At the transition-state theory on optB88-vdW//r2SCAN+rVV10 (no better than guessing on published processes) level, the initial uptake of (2,4-dimethylpentadienyl)(ethylcyclopentadienyl)ruthenium with no inhibitor on bare cubic TaN(100), distorted versus amorphous SiO2 with 4.1 OH per nm² (precursor at 10 Pa) (remark: r2SCAN+rVV10 missed its lab check on sticking probabilities; first steps on ideal surfaces, not a film's selectivity; one patch of a glass that a learned potential made; the limits are for a further step that takes 1 s or no time; the slab has a lower form; this approach missed its lab check on selectivity; uptake on SiO2 is rough; uptake on TaN(100) may be too high) shows a lower bound on log10 of the TaN(100):SiO2 uptake-rate ratio at 150 °C of 0.0 and an upper bound on log10(r_TaN(100)/r_SiO2) at 150 °C of 4.3.